Relaxed structures from a DFT study of these cases:
- B on Si's site with added H near the interface of pseudomorphic Si0.75Ge0.25 on Si(001)
- B on Si's site near the interface of pseudomorphic Si0.75Ge0.25 on Si(001)

They can include metastable forms and reference structures, such as a clean host or a free molecule. Learned potentials proposed many of the starting structures, and made any amorphous part.

A periodic cell (BGe30HSi209, charge -2), relaxed in r2SCAN:
241
Lattice="12.174 0 0 0 12.174 0 0 0 32.9198" pbc="T T T"
Si 7.926 0.598 0.697
Si 11.569 1.855 0.724
Si 3.039 3.035 0.733
Si 6.686 4.286 0.71
Ge 10.351 5.467 0.747
Si 1.826 6.692 0.732
Si 5.475 7.935 0.721
Ge 9.12 9.133 0.74
Ge 0.621 10.32 0.723
Si 4.263 11.565 0.731
Ge 0.018 0.038 2.138
Si 3.648 1.208 2.098
Ge 7.329 2.437 2.096
Si 2.393 4.853 2.081
Si 6.114 6.12 2.067
Si 9.743 7.302 2.148
Si 1.235 8.492 2.138
Si 4.856 9.743 2.111
Si 8.475 10.984 2.112
Si 10.991 3.632 2.151
Si 5.478 1.783 3.447
Ge 4.247 5.512 3.424
Si 1.859 0.653 3.522
Si 9.171 3.034 3.508
Si 0.633 4.237 3.521
Si 7.911 6.686 3.478
Si 11.578 7.897 3.494
Si 3.043 9.157 3.508
Si 6.67 10.362 3.484
Ge 10.294 11.588 3.539
Ge 4.899 3.636 4.814
Si 7.297 8.516 4.802
Si 10.977 9.717 4.85
Si 6.087 0.01 4.871
Ge 8.502 4.845 4.918
Si 0 6.073 4.863
Si 3.613 7.319 4.859
Si 2.485 11.014 4.867
Si 9.707 1.264 4.954
Ge 1.367 2.476 5.009
Si 1.799 6.702 6.233
Ge 5.485 7.889 6.221
Ge 9.135 9.088 6.218
Ge 0.625 10.392 6.241
Si 7.849 0.689 6.29
Si 11.571 1.848 6.263
Si 6.655 4.191 6.329
Si 10.379 5.461 6.261
Si 4.268 11.674 6.273
Si 3.33 3.147 6.53
H 4.619 3.734 7.4
Si 10.902 3.63 7.645
Si 6.061 6.046 7.622
Si 9.715 7.248 7.625
Si 1.213 8.518 7.593
Ge 4.893 9.797 7.603
Ge 8.537 10.99 7.62
Si 0.031 0.062 7.652
Si 2.351 4.927 7.664
Si 3.881 1.265 7.822
Si 7.068 2.365 7.787
Si 1.903 0.637 8.978
B 5.485 1.819 9.013
Si 9.035 3.01 8.972
Si 0.551 4.259 9.012
Si 4.263 5.349 8.963
Si 7.882 6.664 8.972
Ge 11.553 7.919 9.003
Ge 3.027 9.121 9.013
Si 6.699 10.415 9.019
Si 10.39 11.597 9.019
Ge 6.067 0.203 10.243
Si 4.928 3.428 10.204
Si 8.465 4.841 10.344
Si 9.715 1.228 10.363
Si 1.26 2.444 10.35
Si 0.01 6.077 10.393
Ge 3.685 7.206 10.392
Ge 7.297 8.533 10.369
Si 10.949 9.772 10.404
Si 2.386 10.981 10.372
Si 7.907 0.63 11.741
Ge 11.588 1.797 11.725
Si 3.1 3.041 11.69
Si 6.635 4.215 11.683
Ge 10.298 5.511 11.727
Ge 4.259 11.604 11.707
Si 1.817 6.669 11.777
Si 5.489 7.875 11.786
Si 9.128 9.165 11.767
Si 0.61 10.339 11.759
Si 3.605 1.235 13.114
Si 7.32 2.458 13.094
Si 2.469 4.841 13.101
Si 6.084 6.035 13.11
Si 9.685 7.339 13.13
Si 1.237 8.517 13.11
Ge 4.882 9.733 13.147
Si 8.508 10.985 13.122
Si 0.004 12.135 13.147
Ge 10.953 3.657 13.157
Si 1.828 0.572 14.496
Ge 5.472 1.829 14.494
Si 9.087 3.072 14.515
Si 0.66 4.25 14.484
Si 4.261 5.474 14.5
Si 7.887 6.687 14.498
Ge 11.549 7.944 14.493
Si 3.024 9.114 14.523
Si 6.725 10.359 14.532
Si 10.338 11.557 14.491
Ge 9.713 1.222 15.89
Ge 1.228 2.416 15.896
Si 4.87 3.677 15.897
Si 8.511 4.886 15.888
Ge 0.025 6.064 15.898
Si 3.658 7.296 15.878
Si 7.304 8.515 15.877
Si 10.936 9.772 15.901
Si 2.427 10.942 15.882
Si 6.08 12.157 15.902
Si 5.478 7.917 17.247
Si 7.876 0.595 17.286
Si 11.554 1.828 17.293
Si 3.074 3.053 17.279
Si 6.694 4.272 17.259
Si 10.329 5.463 17.27
Si 1.863 6.703 17.282
Si 9.121 9.124 17.255
Si 0.6 10.358 17.256
Si 4.249 11.556 17.253
Si 3.658 1.213 18.627
Si 7.295 2.441 18.63
Si 10.946 3.652 18.644
Si 2.444 4.87 18.641
Si 6.085 6.095 18.625
Si 9.74 7.303 18.623
Si 1.219 8.531 18.624
Si 4.864 9.736 18.622
Si 8.509 10.944 18.633
Si 12.17 12.172 18.637
Si 1.827 0.612 19.992
Si 5.477 1.825 19.998
Si 9.12 3.04 20
Si 0.607 4.265 19.995
Si 4.267 5.482 20
Si 7.912 6.699 19.99
Si 11.567 7.913 19.987
Si 3.041 9.135 19.993
Si 6.686 10.341 19.996
Si 10.34 11.558 19.993
Si 9.734 1.212 21.358
Si 1.216 2.437 21.357
Si 4.869 3.653 21.362
Si 8.517 4.872 21.358
Si 0 6.09 21.358
Si 3.65 7.308 21.359
Si 7.301 8.52 21.36
Si 10.954 9.736 21.356
Si 2.436 10.961 21.358
Si 6.087 12.172 21.359
Si 7.911 0.604 22.724
Si 11.562 1.826 22.719
Si 3.041 3.047 22.722
Si 6.695 4.261 22.725
Si 10.346 5.479 22.719
Si 1.825 6.699 22.723
Si 5.476 7.913 22.724
Si 9.129 9.129 22.723
Si 0.607 10.349 22.719
Si 4.26 11.568 22.723
Si 12.172 0.001 24.085
Si 3.65 1.22 24.086
Si 7.304 2.433 24.086
Si 10.955 3.653 24.084
Si 2.432 4.872 24.086
Si 6.084 6.087 24.088
Si 9.738 7.303 24.086
Si 1.216 8.525 24.086
Si 4.869 9.741 24.086
Si 8.522 10.955 24.089
Si 1.824 0.612 25.449
Si 5.477 1.827 25.449
Si 9.13 3.043 25.449
Si 0.606 4.263 25.449
Si 11.563 7.914 25.45
Si 3.043 9.133 25.448
Si 4.259 5.478 25.451
Si 7.912 6.695 25.451
Si 6.694 10.348 25.451
Si 10.348 11.567 25.452
Si 6.085 0.001 26.814
Si 9.74 1.221 26.817
Si 1.217 2.438 26.815
Si 4.869 3.652 26.814
Si 8.519 4.867 26.814
Si 12.172 6.088 26.815
Si 3.65 7.306 26.811
Si 7.305 8.522 26.814
Si 10.957 9.74 26.815
Si 2.435 10.96 26.811
Si 7.911 0.612 28.176
Si 11.567 1.831 28.181
Si 3.045 3.046 28.179
Si 6.693 4.259 28.18
Si 10.345 5.476 28.177
Si 1.826 6.698 28.176
Si 5.477 7.911 28.173
Si 9.13 9.134 28.178
Si 0.612 10.349 28.175
Si 4.258 11.568 28.179
Si 0.007 0.001 29.538
Si 3.652 1.222 29.546
Si 7.301 2.433 29.547
Si 2.437 4.874 29.542
Si 6.08 6.086 29.542
Si 9.733 7.303 29.536
Si 1.219 8.523 29.541
Si 4.87 9.737 29.535
Si 8.524 10.964 29.542
Si 10.958 3.656 29.55
Si 1.828 0.611 30.909
Si 5.475 1.829 30.916
Si 9.129 3.041 30.909
Si 0.616 4.267 30.911
Si 4.257 5.481 30.915
Si 7.905 6.698 30.901
Si 11.56 7.91 30.894
Si 3.05 9.125 30.904
Si 6.693 10.355 30.898
Si 10.357 11.572 30.9
Si 10.953 9.735 32.244
Si 9.755 1.219 32.275
Si 1.22 2.438 32.275
Si 4.859 3.655 32.283
Si 8.502 4.868 32.26
Si 0.016 6.102 32.267
Si 3.65 7.306 32.286
Si 7.279 8.524 32.255
Si 2.465 10.958 32.259
Si 6.086 12.172 32.276

A periodic cell (BGe30HSi209, charge -2), relaxed in r2SCAN:
241
Lattice="12.174 0 0 0 12.174 0 0 0 32.9198" pbc="T T T"
Si 7.912 0.602 0.709
Si 11.563 1.853 0.717
Si 3.036 3.032 0.733
Si 6.679 4.285 0.714
Ge 10.346 5.47 0.745
Si 1.825 6.689 0.732
Si 5.467 7.927 0.729
Ge 9.115 9.134 0.741
Ge 0.62 10.316 0.719
Si 4.265 11.565 0.734
Ge 0 0.03 2.127
Si 3.66 1.215 2.104
Ge 7.305 2.442 2.112
Si 10.973 3.625 2.141
Si 2.403 4.853 2.084
Si 6.102 6.108 2.08
Si 9.741 7.304 2.148
Si 1.229 8.488 2.135
Si 4.857 9.742 2.111
Si 8.469 10.983 2.114
Si 1.863 0.612 3.494
Si 5.466 1.79 3.495
Si 9.162 3.021 3.509
Si 0.614 4.263 3.499
Ge 4.243 5.496 3.461
Si 7.904 6.699 3.475
Si 11.574 7.897 3.498
Si 3.039 9.151 3.496
Si 6.666 10.369 3.489
Ge 10.285 11.586 3.542
Si 7.292 8.525 4.806
Si 6.109 0.013 4.889
Ge 1.235 2.425 4.922
Ge 4.863 3.627 4.898
Ge 8.508 4.852 4.894
Si 12.168 6.075 4.876
Si 3.613 7.327 4.858
Si 10.968 9.715 4.852
Si 2.485 10.996 4.867
Si 9.666 1.246 4.96
Si 1.818 6.68 6.234
Ge 5.482 7.891 6.222
Ge 9.126 9.098 6.226
Ge 0.623 10.375 6.239
Si 7.817 0.762 6.342
Si 11.527 1.821 6.28
Si 6.681 4.222 6.312
Si 10.37 5.456 6.273
Si 4.27 11.671 6.256
Si 3.068 3.013 6.353
Si 2.417 4.874 7.629
Si 6.066 6.05 7.628
Si 9.71 7.254 7.63
Si 1.215 8.499 7.593
Ge 4.893 9.803 7.598
Ge 8.526 11.018 7.607
Si 0.027 0.041 7.66
Si 10.93 3.628 7.657
Si 3.843 1.274 7.778
Si 7.034 2.528 7.909
Si 1.891 0.646 8.978
B 5.427 1.79 8.975
Si 9.081 3.01 9.003
H 6.599 4.006 9.01
Si 0.602 4.245 9.005
Si 4.266 5.394 8.981
Si 7.887 6.654 8.978
Ge 11.557 7.908 9.005
Ge 3.024 9.134 9.003
Si 6.701 10.415 9.013
Si 10.38 11.582 9.02
Si 5.068 3.482 10.112
Ge 6.039 0.203 10.217
Si 8.467 4.835 10.343
Si 9.736 1.216 10.37
Si 1.288 2.447 10.37
Si 0.029 6.065 10.385
Ge 3.667 7.231 10.393
Ge 7.306 8.532 10.36
Si 10.951 9.762 10.402
Si 2.387 10.988 10.369
Si 7.894 0.641 11.72
Ge 11.604 1.797 11.73
Si 3.168 3.064 11.651
Si 6.666 4.219 11.709
Ge 10.308 5.509 11.716
Ge 4.256 11.609 11.711
Si 1.819 6.659 11.785
Si 5.5 7.865 11.777
Si 9.131 9.162 11.768
Si 0.611 10.34 11.755
Si 3.604 1.256 13.1
Si 7.326 2.453 13.108
Si 2.479 4.821 13.093
Si 6.088 6.032 13.122
Si 9.701 7.335 13.125
Si 1.242 8.518 13.107
Ge 4.881 9.726 13.138
Si 8.502 10.992 13.106
Si 0.012 12.135 13.15
Ge 10.963 3.661 13.156
Si 1.841 0.574 14.491
Ge 5.47 1.823 14.493
Si 9.098 3.068 14.515
Si 0.669 4.251 14.482
Si 4.259 5.472 14.5
Si 7.898 6.69 14.495
Ge 11.555 7.947 14.494
Si 3.028 9.112 14.522
Si 6.726 10.355 14.523
Si 10.336 11.559 14.482
Ge 9.721 1.22 15.89
Ge 1.233 2.415 15.893
Si 4.874 3.675 15.894
Si 8.515 4.885 15.884
Ge 0.028 6.062 15.897
Si 3.658 7.294 15.877
Si 7.311 8.517 15.873
Si 10.937 9.776 15.896
Si 2.432 10.942 15.879
Si 6.08 12.152 15.897
Si 5.483 7.915 17.241
Si 7.878 0.592 17.28
Si 11.561 1.826 17.292
Si 3.078 3.051 17.278
Si 6.697 4.271 17.256
Si 10.332 5.463 17.267
Si 1.864 6.702 17.283
Si 9.126 9.126 17.254
Si 0.603 10.36 17.252
Si 4.252 11.552 17.253
Si 3.661 1.211 18.626
Si 7.297 2.438 18.625
Si 10.949 3.652 18.641
Si 2.446 4.868 18.64
Si 6.088 6.094 18.621
Si 9.741 7.302 18.622
Si 1.218 8.531 18.621
Si 4.867 9.732 18.621
Si 8.512 10.945 18.632
Si 0.001 12.172 18.637
Si 1.831 0.61 19.992
Si 5.479 1.824 19.996
Si 9.122 3.038 19.997
Si 0.609 4.264 19.994
Si 4.269 5.481 19.998
Si 7.913 6.699 19.988
Si 11.567 7.912 19.986
Si 3.042 9.133 19.99
Si 6.689 10.34 19.994
Si 10.343 11.558 19.992
Si 9.735 1.211 21.357
Si 1.217 2.436 21.356
Si 4.87 3.652 21.36
Si 8.518 4.87 21.355
Si 0 6.089 21.357
Si 3.65 7.307 21.357
Si 7.301 8.518 21.36
Si 10.955 9.735 21.355
Si 2.438 10.959 21.357
Si 6.088 12.171 21.358
Si 7.912 0.603 22.724
Si 11.563 1.825 22.718
Si 3.041 3.046 22.721
Si 6.696 4.26 22.723
Si 10.346 5.478 22.718
Si 1.825 6.697 22.722
Si 5.475 7.912 22.723
Si 9.129 9.128 22.722
Si 0.608 10.348 22.718
Si 4.261 11.567 22.723
Si 12.172 -0.001 24.084
Si 3.65 1.219 24.085
Si 7.304 2.432 24.086
Si 10.954 3.651 24.083
Si 2.432 4.87 24.086
Si 6.084 6.086 24.087
Si 9.737 7.301 24.085
Si 1.215 8.523 24.085
Si 4.869 9.74 24.086
Si 8.522 10.954 24.089
Si 1.823 0.611 25.448
Si 5.476 1.825 25.448
Si 9.129 3.041 25.449
Si 0.605 4.262 25.449
Si 4.258 5.477 25.449
Si 7.912 6.693 25.45
Si 11.563 7.913 25.449
Si 3.042 9.132 25.448
Si 6.694 10.346 25.451
Si 10.347 11.566 25.452
Si 6.083 -0.001 26.814
Si 9.738 1.218 26.818
Si 1.215 2.437 26.814
Si 4.867 3.651 26.812
Si 8.518 4.865 26.814
Si 12.17 6.087 26.815
Si 3.65 7.305 26.811
Si 7.304 8.52 26.814
Si 10.955 9.739 26.815
Si 2.433 10.959 26.812
Si 7.908 0.609 28.178
Si 11.565 1.829 28.182
Si 3.043 3.045 28.177
Si 6.69 4.258 28.179
Si 10.343 5.475 28.178
Si 1.825 6.698 28.176
Si 5.477 7.91 28.174
Si 9.128 9.132 28.179
Si 0.609 10.348 28.177
Si 4.256 11.566 28.179
Si 0.002 0 29.541
Si 3.65 1.22 29.545
Si 7.297 2.432 29.545
Si 2.434 4.872 29.54
Si 6.078 6.084 29.542
Si 9.731 7.301 29.538
Si 1.218 8.524 29.542
Si 4.869 9.735 29.535
Si 8.518 10.959 29.544
Si 10.955 3.654 29.55
Si 1.825 0.609 30.909
Si 5.472 1.827 30.916
Si 9.123 3.04 30.908
Si 0.614 4.266 30.909
Si 4.253 5.48 30.913
Si 7.902 6.695 30.902
Si 11.56 7.909 30.895
Si 3.049 9.126 30.906
Si 6.689 10.349 30.903
Si 10.348 11.572 30.903
Si 10.948 9.734 32.244
Si 9.741 1.219 32.279
Si 1.218 2.437 32.275
Si 4.856 3.654 32.283
Si 8.496 4.865 32.262
Si 0.015 6.099 32.267
Si 3.647 7.304 32.286
Si 7.273 8.516 32.262
Si 2.466 10.96 32.261
Si 6.084 12.171 32.276

A periodic cell (BGe30HSi209, charge -1, net moment 1 μB), relaxed in r2SCAN:
241
Lattice="12.174 0 0 0 12.174 0 0 0 32.9198" pbc="T T T"
Si 7.908 0.597 0.697
Si 11.553 1.854 0.701
Si 3.032 3.032 0.719
Si 6.673 4.285 0.698
Ge 10.332 5.474 0.721
Si 1.822 6.679 0.714
Si 5.467 7.924 0.718
Ge 9.113 9.128 0.731
Ge 0.615 10.31 0.703
Si 4.263 11.563 0.723
Ge 12.163 0.025 2.103
Si 3.652 1.214 2.087
Ge 7.302 2.442 2.093
Si 10.951 3.632 2.112
Si 2.402 4.848 2.071
Si 6.101 6.105 2.067
Si 9.736 7.297 2.14
Si 1.217 8.472 2.109
Si 4.853 9.738 2.097
Si 8.465 10.977 2.1
Si 1.852 0.606 3.467
Si 5.461 1.796 3.472
Si 9.15 3.029 3.494
Si 0.586 4.281 3.455
Ge 4.246 5.495 3.452
Si 7.898 6.691 3.466
Si 11.572 7.89 3.486
Si 3.03 9.121 3.461
Si 6.667 10.353 3.476
Ge 10.283 11.577 3.527
Si 7.291 8.514 4.802
Si 10.962 9.706 4.837
Si 2.441 10.957 4.812
Si 6.096 0.011 4.855
Si 9.678 1.253 4.931
Ge 1.176 2.43 4.857
Ge 4.883 3.627 4.891
Ge 8.507 4.853 4.895
Si 12.17 6.074 4.869
Si 3.61 7.319 4.855
Si 1.82 6.677 6.235
Ge 5.48 7.886 6.219
Ge 9.129 9.081 6.215
Ge 0.611 10.358 6.23
Si 4.256 11.566 6.17
Si 7.845 0.678 6.295
Si 11.517 1.828 6.279
Si 3 3.086 6.25
Si 6.697 4.208 6.336
Si 10.373 5.462 6.264
Si 3.444 1.158 7.463
Si 12.149 0.018 7.639
Si 2.433 4.88 7.645
Si 6.078 6.053 7.634
Si 9.718 7.251 7.63
Si 1.209 8.493 7.59
Ge 4.89 9.785 7.623
Ge 8.527 10.979 7.618
Si 10.946 3.649 7.65
Si 7.187 2.407 7.791
H 4.711 1.554 8.424
Si 1.792 0.604 9.015
Si 9.111 3.039 9.011
Si 0.611 4.259 9.007
Si 4.295 5.379 9.005
Si 7.897 6.671 8.987
Ge 11.557 7.915 9.009
Ge 3.015 9.116 9.006
Si 6.699 10.431 9.024
Si 10.36 11.58 9.033
B 5.739 1.954 9.177
Ge 6.127 0.211 10.295
Si 4.983 3.505 10.295
Si 9.746 1.229 10.38
Si 1.278 2.459 10.37
Si 8.499 4.863 10.366
Si 0.039 6.076 10.389
Ge 3.683 7.228 10.405
Ge 7.308 8.546 10.374
Si 10.962 9.767 10.413
Si 2.408 10.969 10.383
Ge 11.613 1.8 11.749
Si 3.122 3.04 11.713
Si 6.698 4.251 11.742
Ge 10.336 5.516 11.74
Ge 4.277 11.624 11.715
Si 7.957 0.641 11.781
Si 1.828 6.668 11.79
Si 5.509 7.877 11.79
Si 9.144 9.168 11.778
Si 0.624 10.343 11.768
Si 3.625 1.24 13.137
Si 7.345 2.463 13.128
Si 2.486 4.845 13.116
Si 6.107 6.06 13.146
Si 9.71 7.344 13.139
Si 1.255 8.523 13.119
Ge 4.897 9.739 13.147
Si 8.536 10.981 13.145
Ge 10.973 3.662 13.176
Si 0.027 12.135 13.163
Si 1.845 0.576 14.513
Ge 5.491 1.834 14.516
Si 9.111 3.077 14.54
Si 0.679 4.253 14.501
Si 4.278 5.479 14.516
Si 7.917 6.701 14.519
Ge 11.569 7.95 14.505
Si 3.042 9.122 14.53
Si 6.741 10.361 14.54
Si 10.363 11.56 14.51
Ge 9.733 1.222 15.907
Ge 1.245 2.419 15.911
Si 4.886 3.682 15.912
Si 8.528 4.892 15.904
Ge 0.042 6.069 15.91
Si 3.673 7.303 15.886
Si 7.323 8.524 15.891
Si 10.957 9.775 15.916
Si 2.445 10.944 15.895
Si 6.096 12.156 15.913
Si 7.891 0.596 17.296
Si 11.572 1.831 17.308
Si 3.09 3.056 17.292
Si 6.71 4.276 17.271
Si 10.346 5.468 17.282
Si 1.879 6.709 17.292
Si 5.495 7.92 17.254
Si 9.14 9.131 17.268
Si 0.619 10.361 17.269
Si 4.265 11.557 17.264
Si 0.011 0 18.648
Si 3.671 1.214 18.636
Si 7.308 2.442 18.637
Si 2.456 4.874 18.649
Si 6.098 6.098 18.633
Si 9.753 7.307 18.633
Si 1.232 8.533 18.634
Si 4.878 9.736 18.63
Si 8.524 10.948 18.645
Si 10.96 3.656 18.653
Si 1.841 0.614 20
Si 5.489 1.827 20.005
Si 9.133 3.042 20.006
Si 0.62 4.269 20.002
Si 4.279 5.485 20.007
Si 7.924 6.702 19.997
Si 11.579 7.916 19.995
Si 3.054 9.137 20
Si 6.699 10.343 20.003
Si 10.354 11.562 20.002
Si 9.744 1.214 21.364
Si 1.225 2.439 21.362
Si 4.878 3.654 21.366
Si 8.526 4.872 21.362
Si 0.008 6.092 21.363
Si 3.659 7.309 21.365
Si 7.31 8.52 21.366
Si 10.963 9.737 21.363
Si 2.445 10.961 21.364
Si 6.096 12.173 21.363
Si 7.92 0.605 22.727
Si 11.571 1.827 22.723
Si 3.049 3.048 22.725
Si 6.703 4.261 22.727
Si 10.353 5.48 22.722
Si 1.832 6.7 22.726
Si 5.484 7.914 22.728
Si 9.137 9.13 22.726
Si 0.616 10.351 22.723
Si 4.269 11.569 22.727
Si 0.003 0.001 24.086
Si 3.655 1.22 24.087
Si 7.309 2.433 24.087
Si 10.96 3.653 24.086
Si 2.437 4.872 24.087
Si 6.089 6.086 24.089
Si 9.742 7.303 24.088
Si 1.22 8.525 24.087
Si 4.874 9.741 24.088
Si 8.526 10.955 24.09
Si 1.828 0.612 25.448
Si 5.481 1.826 25.448
Si 9.134 3.042 25.448
Si 0.61 4.263 25.449
Si 4.262 5.479 25.449
Si 7.916 6.694 25.45
Si 11.567 7.914 25.449
Si 3.046 9.134 25.448
Si 6.698 10.347 25.451
Si 10.352 11.567 25.451
Si 9.74 1.217 26.814
Si 1.217 2.437 26.812
Si 4.869 3.651 26.809
Si 8.519 4.865 26.811
Si 12.172 6.087 26.813
Si 3.651 7.306 26.808
Si 7.306 8.52 26.811
Si 10.957 9.739 26.812
Si 2.435 10.959 26.811
Si 6.085 12.173 26.811
Si 7.909 0.608 28.172
Si 11.566 1.828 28.176
Si 3.044 3.045 28.174
Si 6.691 4.258 28.173
Si 10.344 5.474 28.172
Si 1.826 6.698 28.172
Si 5.477 7.911 28.168
Si 9.13 9.132 28.174
Si 0.61 10.349 28.172
Si 4.258 11.567 28.175
Si 0 -0.001 29.535
Si 3.648 1.22 29.538
Si 7.295 2.43 29.537
Si 10.952 3.651 29.541
Si 2.433 4.872 29.533
Si 6.075 6.083 29.532
Si 9.731 7.299 29.53
Si 1.217 8.523 29.535
Si 4.868 9.735 29.529
Si 8.517 10.958 29.537
Si 1.823 0.609 30.901
Si 5.47 1.826 30.907
Si 9.12 3.039 30.898
Si 0.611 4.261 30.896
Si 4.253 5.48 30.904
Si 7.898 6.696 30.889
Si 11.559 7.905 30.885
Si 3.048 9.126 30.898
Si 6.688 10.348 30.895
Si 10.346 11.569 30.894
Si 8.486 4.865 32.243
Si 10.943 9.729 32.232
Si 9.734 1.216 32.265
Si 1.212 2.436 32.264
Si 4.851 3.652 32.27
Si 0.011 6.092 32.252
Si 3.646 7.303 32.276
Si 7.271 8.514 32.25
Si 2.463 10.96 32.252
Si 6.081 12.169 32.265
